formula & symmetry & theory & result \\
\hline
HfNbP & Pnma & r²SCAN & interband ε$_2$ at 0.5 eV 57; interband ε$_2$ at 0.75 eV 40; interband ε$_2$ at 1 eV 31; interband ε$_2$ at 1.25 eV 26; interband ε$_2$ at 1.5 eV 24; interband ε$_2$ at 2 eV 24 \\
La2RuN3 & Immm & HSE & theoretical band gap 0.63 eV \\
Ba$_6$Au$_3$Bi & P2$_1$/m & r²SCAN & electron occupation of the 5p subshell per barium atom 6.0; occupied Ba 5p band center relative to the Fermi level -14.51 eV; electron occupation of the 5d subshell per gold atom 9.9; occupied Au 5d band center relative to the Fermi level -4.77 eV; electron occupation of the 6s subshell per bismuth atom 1.9; occupied Bi 6s band center relative to the Fermi level -10.27 eV \\
MgIrP & P2$_1$/c & r²SCAN & plasma frequency 1.92 eV; rms band velocity at the Fermi level 4.26 ×10⁵ m/s; λ × ρ$_0$ 60.2 ×10⁻¹⁶ Ω m²; ħω_p,min 1.65 eV; largest principal plasma frequency 2.29 eV; figure of merit ρλ along the optimal transport axis 44.1 ×10⁻¹⁶ Ω m² \\